With r2SCAN+rVV10, we obtain for struvite-type RbMgPO₄·6H₂O an average electron effective mass of 0.50 m_e.

Calculations on Ba2Pd5Ge4 (space group Cmce) with r²SCAN yield an electric field gradient (EFG) V_zz at barium nuclei of 12.6 ×10²¹ V/m², an EFG asymmetry parameter η at the Ba site of 0.87, an absolute value of the nuclear quadrupole coupling constant of barium of 71.8 MHz, a highest NQR transition frequency for Ba of 40.2 MHz, an electric field gradient (EFG) V_zz at germanium nuclei of 8.12 ×10²¹ V/m² and an EFG asymmetry parameter η at the Ge site of 0.23.

Calculations on V3Rh4Ge (space group P21) with r²SCAN yield a volume of 13.7 Å^3/atom.

With r2SCAN shifted to the HSE06 gap, we obtain for PtK₃HS₂O₆Cl₂ (space group Cmc2₁) a refractive index along the a axis at 589 nm of 1.83, a b-axis refractive index at 589 nm of 1.72 and a n (E ∥ c, λ = 589 nm) of 1.71.

Calculations on NbTaAs₂ (space group Imm2) with r²SCAN yield a bulk elastic modulus of 179 GPa.

Calculations on Rh₄YSi₂ (space group Pnma) with r²SCAN yield a 11 component of the elastic stiffness tensor in Voigt notation of 298 GPa, a 12 component of the elastic stiffness tensor in Voigt notation of 155 GPa, a 13 component of the elastic stiffness tensor in Voigt notation of 146 GPa, a 22 component of the elastic stiffness tensor in Voigt notation of 298 GPa, a 23 component of the elastic stiffness tensor in Voigt notation of 159 GPa and a 33 component of the elastic stiffness tensor in Voigt notation of 252 GPa.

Calculations on NbCs₅S₄Br₂ (space group Amm2) with HSE06 yield a computed band-gap energy of 3.61 eV.

With r²SCAN, we obtain for Sn₃Ag₂Ba₃ (space group Cmcm) a Sn 5p electron count per atom (filled states) of 3.6 and a band center ε_5p − E_F of occupied Sn states of -1.42 eV.

With r²SCAN, we obtain for Sn₄Rh₂Ni (space group R3̄m) a volume of 19.5 Å^3/atom.

Calculations on C14H11Cl2N (space group P21) with r2SCAN+rVV10 shifted to the HSE06 gap yield a n (E ∥ c, λ = 589 nm) of 1.96, a RI (589 nm, ⊥ bc plane) of 2.13 and a b-axis refractive index at 589 nm of 2.13.

With r2SCAN+U, we obtain for In2UCl6 (space group P21/c) an energy above hull (E_hull) of 51 meV/atom and a density ρ of 3.72 g/cm3.

With r2SCAN+rVV10 shifted to the HSE06 gap, we obtain for PbIn2PaCl8 (space group P2/m) a photon energy at which the direct absorption coefficient reaches 1 μm⁻¹ of 4.42 eV, a computed energy difference ΔE (absorption onset minus band gap) of 1.19 eV, a photon energy at which the direct absorption coefficient reaches 10 μm⁻¹ of 4.90 eV, an absorption coefficient at 589 nm from direct transitions of 0.00 per μm and an ideal solar cell efficiency for a 0.5 μm thick absorber with direct absorption only of 0.4 %.